gaseous Co(CO)2(NO)(NMe3)⁻, doublet, in loosely held pieces, anion of: dicarbonyl(nitrosyl)(trimethylamine)cobalt by ωB97X-D3(BJ) -> minimum Co-C distance 1.760 Å, minimum Co-N distance 1.721 Å